Calculated properties

Task: estimate the DFT (r2SCAN) result for V3FeGa2 (space group Cmmm).
Answer: electronic density of states at the Fermi level N(EF) 0.43 per eV per atom